First-principles data

When orthorhombic AgAuCuZn (Pmmm, orthorhombic) is calculated with rMS-RPBEl, the formation energy per atom is -0.11 eV per atom.

When TaMoSi3C5 (R3m) is calculated with PBEsol, the electronic density of states near the Fermi level (within about 0.2 eV) is 0.380 states/eV per atom.

When monoclinic CaCdAg₄S₄ (C2/m, monoclinic) is calculated with SCAN (remark: doubtful: it includes the strain energy of another functional's geometry), the formation energy per atom is -0.64 eV per atom.

We ran PET-MAD-S 1.6 (machine-learned potential) on tetragonal Li₂ZnF₄ (I4/mmm, tetragonal) and found that its formation energy per atom is -2.72 eV per atom.

When Pb7S2SeTe4 (R3m) is calculated with PBEsol, the hole effective mass (harmonic mean over directions) is 0.128 mₑ, the Voigt–Reuss–Hill shear modulus is 28.45 GPa, the E_VRH is 71.67 GPa, the c11 is 86.23 GPa and the c12 is 25.32 GPa.

We ran GFN1-xTB (tight binding) on orthorhombic GeSi₅C₆ (C222, orthorhombic) and found that its calculated bandgap energy is 2.07 eV.

We ran PBEsol on NbW2Ir3 (P4/mmm) and found that its bulk modulus B0 is 332 GPa.

Measurements on Si3N4 (P63/m) find a refractive index of 2.05 (β, at 589 nm, least principal value, depends strongly on additives or impurities). Measurements on Si3N4 (γ, spinel, Fd-3m) find an exciton binding energy of 0.65 eV (approximate). When β-Si3N4 (P63/m) is calculated with HSE06+BSE, the Eb^exc of the direct-exciton ground state is 0.442 eV and the 589 nm refractive index with excitonic contributions included is 2.057.